{"formula": "Mg6ScY2", "sg": "P6/mmm, hexagonal", "xc": "DFT (r2SCAN)", "magnetization [T]": 0.009, "DOS spin polarization at EF [%]": 0.0}
{"formula": "Ca3N6PaPu2", "sg": "C2/m, monoclinic", "xc": "DFT (r2SCAN)", "magnetization [T]": 0.57, "DOS spin polarization at EF [%]": 100}
{"formula": "SrYAu", "sg": "P4/nmm", "xc": "DFT (r2SCAN)", "magnetization [T]": 0.050, "DOS spin polarization at EF [%]": -19}
{"formula": "A-site-ordered perovskite Cu3LaMn4O12", "xc": "r2SCAN+U", "magnetization [T]": 0.59, "DOS spin polarization at EF [%]": 100}
{"formula": "Co7Fe2Hf3", "sg": "R-3m, rhombohedral", "xc": "DFT (r2SCAN)", "magnetization [T]": 0.96, "DOS spin polarization at EF [%]": -54}
{"formula": "Pd6Pt5Rh", "sg": "Immm, orthorhombic", "xc": "DFT (r2SCAN)", "magnetization [T]": 0.35, "DOS spin polarization at EF [%]": -28}
{"formula": "Ba6Sr7", "sg": "R-3m, rhombohedral", "xc": "DFT (r2SCAN)", "magnetization [T]": 0.012, "DOS spin polarization at EF [%]": 8}
{"formula": "Cu2F8Ni", "sg": "P21/c, monoclinic", "xc": "r2SCAN+U", "magnetization [T]": 0.18}
{"formula": "TlSrCeCl6", "sg": "P-31c", "xc": "r2SCAN+U", "magnetization [T]": 0.037}
{"formula": "Co19La5", "sg": "R-3m, rhombohedral", "lab value": "Co19La5 (phase not stated): saturation magnetisation 0.625 T", "xc": "DFT (r2SCAN)", "magnetization [T]": 0.86, "DOS spin polarization at EF [%]": -68}
{"formula": "Cr4Cu2MgS8", "sg": "R-3m, rhombohedral", "xc": "DFT (r2SCAN)", "magnetization [T]": 0.55}
{"formula": "La3OSn", "sg": "Imm2, orthorhombic", "xc": "r2SCAN+rVV10", "magnetization [T]": 0.014, "DOS spin polarization at EF [%]": -2}